First-principles data

crystal, space group, system, functional, remark, result
ThPdSi, No. 109, (1 1 2) slab, r²SCAN, -, surface energy 1.28 J/m^2
C54 TiGe2, -, (1 3 1) slab, r²SCAN, "on (131), O next to Ti, H to Ge and Ti", r²SCAN barrier height ΔE‡ for dissociating adsorbed H2O 0.55 eV; r2SCAN saddle-point energy for H2O dissociation -0.495 eV